DFT results

Ba2MnSe3 [Pnma] by r2SCAN+rVV10 → elongation of the equilibrium shape 1.014, flatness of the equilibrium shape 1.12, share of the equilibrium shape on its main form of face 33 %, mean surface energy of the equilibrium shape 0.62 J/m², formation energy of a 5 nm particle -1.791 eV per atom
Na5GeAs3 [P21/c], (10-2) surface by the study of adsorption in HSE06+D4 (starting from r2SCAN's structures) (remark: at this coverage) → adsorption energy of H by HSE06+D4 0.68 eV, adsorption energy of H less that of S by HSE06+D4 1.69 eV
lautite (CuAsS) [Pnma] by r²SCAN → density 4.90 g/cm³, energy above competing phases -13 meV/atom, cohesive energy 3.47 eV/atom; vs observed: CuAsS (lautite, Pna21): density = 4.9 g/cm³ (measured)
Na2Zn2O3 [P43212] by r²SCAN → calculated band gap 1.8 eV
Ag16CdB15Se32 [I-4] by r2SCANh → calculated band gap 0.0 eV
SbAsSe3 [Pnma] by r²SCAN → density 5.35 g/cm³, energy above competing phases 25 meV/atom, cohesive energy 2.79 eV/atom
ZnAlSbTe [R3m], (10-11) surface by r2SCAN+rVV10 (remark: may be polar) → surface energy 0.8 J/m2
palladium copper gallium phosphide Pd4CuGaP [P4/mmm], (112)-oriented surface by r²SCAN (remark: on (112), with the saddle 0.29 eV below the gas) → barrier to splitting gaseous H2S in r2SCAN 0.00 eV
La5Al2 intermetallic [Ibam], (121)-oriented surface by r²SCAN (remark: perhaps lowered by a distortion) → surface energy 0.8 J/m2
calcium magnesium oxide Ca2MgO3 [P-3m1], Tl replacing Mg by r2SCAN, against HSE06's band edges → defect's donor level, below the conduction-band bottom 2.24 eV, defect's acceptor level, above the valence-band top 3.64 eV, defect's deepest level, from the nearer band edge 2.24 eV
sodium strontium molybdenum oxide NaSrMo2O6 [P4/mmm], (111)-oriented surface by r2SCAN+rVV10 → surface energy 1.8 J/m2
strontium iridium oxide Sr4Ir6O19 [I23], neutral vacancy on the O sublattice, O-rich by PBEsol → formation energy 1.4 eV
nickel silicide Ni2Si [Pnma], interstitial Ni by LDA → binding energy of one added Ni atom -2.92 eV, volume that one added Ni atom takes up 17.1 Å³, change of the cell's net moment with one Ni atom added 0.00 μB
scandium palladium silicide ScPd7Si2 [I4/mmm] by r²SCAN → bulk modulus 170 GPa
chalcopyrite CuGaTe2 [I-42d], temperature: 300, doping: 20 by a constant relaxation time in r2SCAN with spin-orbit coupling → Seebeck coefficient with 10²⁰ electrons per cm³ at 300 K from the bands alone -90 μV/K, Seebeck coefficient with 10²⁰ holes per cm³ at 300 K from the bands alone 90 μV/K
MgSnAsP [Cc] by r²SCAN → density 3.93 g/cm³, energy above competing phases 2 meV/atom, cohesive energy 3.22 eV/atom